First-principles data

PBEsol ΔSCF on r²SCAN+rVV10 geometries predicts that a surface Cu atom (bonded to 9 Cu, and to N of the adsorbate; 0.2 Å above the adsorbate-free surface's top heavy atom) beside intact adsorbed imidazole on pristine Cu(111) (coverage 1.14 per nm²) (remark: its lab check passed, but had no case like this) has a core-level Cu 2p3/2 binding energy (from the Fermi level, calibrated to one measured line) of 932.59 eV and a core-level Cu 2p3/2 binding-energy shift (relative to the substrate's own line) of -0.22 eV.